Computed values

r²SCAN gives RhPd2Pt [P4/mmm] a μ_Rh of 1.24 μB, a μ_Pd of 0.44 μB and a μ_Pt of 0.25 μB.
r²SCAN predicts that LaY<sub>2</sub>Mg<sub>5</sub> [I4/mmm] has a volume dependence of the magnetic moment, ∂ln m/∂ln V of 2.19 and a bulk modulus under hydrostatic loading of 40.0 GPa.
r²SCAN+rVV10 predicts that Cs2MgGeBr6 [Fm-3m] has an E<sub>hull</sub> of 34 meV/atom, an atomization energy per atom of 3.17 eV/atom and a density of 4.35 g/cm^3.
r²SCAN gives ordered In<sub>1.5</sub>Al<sub>0.5</sub>F<sub>3</sub> [Immm] an effective hole mass parallel to a of 2.0 mₑ, a hole effective mass along c of 5.2 mₑ and an effective mass of holes in the b direction of 8.8 mₑ.
r²SCAN+rVV10 predicts that RhPBr<sub>2</sub> [P3m1] has an energy separation ΔE to the next valence band of 0.00 eV.
r²SCAN gives Ba<sub>4</sub>RhO<sub>6</sub> [I4/mmm] a Curie point T<sub>c</sub> of 123 K, a molecular-field ordering temperature of 481 K, a Curie–Weiss temperature of 481 K and a width of the magnon spectrum of 637 meV.
r²SCAN+rVV10 predicts that C<sub>8</sub>H<sub>12</sub>Cl<sub>3</sub>N<sub>5</sub>Os [C2/c] has a shortest N–H bond length of 1.02 Å, a shortest C–H bond length of 1.08 Å, a shortest C–N bond length of 1.34 Å, a shortest Os–N bond length of 1.63 Å, a shortest H–Cl bond length of 2.28 Å and a shortest Os–Cl bond length of 2.36 Å.
HSE06 gives In<sub>3</sub>(BF<sub>4</sub>)F<sub>2</sub> [Cmcm] a theoretical VBM–CBM gap of 2.6 eV.
r²SCAN+rVV10 predicts that NiCrSe<sub>4</sub> [P2/m] has an average QTAIM atomic volume of Ni of 10.5 Å3, an average QTAIM atomic volume of Cr of 10.2 Å3 and an average QTAIM atomic volume of Se of 23.8 Å3.
r²SCAN+U gives NdCoB<sub>5</sub>O<sub>10</sub> [P2<sub>1</sub>/c] a ⟨μ<sub>spin</sub>(Co)⟩ including induced moments of 3 μB.
r²SCAN predicts that Zr2CuGeSi3 [Cmcm] has a real dielectric function ε<sub>1</sub>(633 nm) of 6.0 and an ε<sub>2</sub> at 633 nm of 24.
r²SCAN shifted to the HSE06 gap with spin–orbit coupling gives Cs<sub>2</sub>TlAlH<sub>6</sub> [Fm-3m] a long-wavelength refractive index of 2.32, an optical dielectric constant of 5.38, a n(589 nm) of 2.83, a direct absorption onset at α = 1 μm⁻¹ of 2.06 eV, a theoretical absorption onset relative to the band gap of 0.45 eV and a direct absorption onset at α = 10 μm⁻¹ of 2.36 eV.
r²SCAN gives HfMnRh2 [P4/mmm] an elastic stiffness C11 of 280 GPa, an elastic stiffness C12 of 111 GPa, an elastic stiffness C13 of 164 GPa, an elastic stiffness C33 of 263 GPa, an elastic stiffness C44 of 101 GPa and an elastic stiffness C66 of 103 GPa.
r²SCAN+rVV10 gives C<sub>12</sub>H<sub>16</sub>N<sub>2</sub>O<sub>4</sub> [P-1] an effective hole mass parallel to a of 2.1 mₑ.
r²SCAN+rVV10 predicts that Am<sub>3</sub>Bi [P6<sub>3</sub>/mmc] has a number of 6d electrons per americium atom in filled states of 1.8, a mean energy of the filled americium 6d states measured from the Fermi level of -2.03 eV, a number of 5f electrons per americium atom in filled states of 6.7, a mean energy of the filled americium 5f states measured from the Fermi level of -1.00 eV, a number of 6s electrons per bismuth atom in filled states of 1.4 and a mean energy of the filled bismuth 6s states measured from the Fermi level of -11.22 eV.
r²SCAN gives KRuRhAs2 [I-4m2] a magnitude of C<sub>Q</sub>(Ru) of 24.5 MHz, a maximum ruthenium nuclear quadrupole resonance (NQR) frequency of 7.34 MHz, an electric field gradient V<sub>zz</sub> at Rh of 5.09 ×10²¹ V/m², a η<sub>Q</sub>(Rh) of 0.00, an electric field gradient V<sub>zz</sub> at As of -6.11 ×10²¹ V/m² and a η<sub>Q</sub>(As) of 0.98.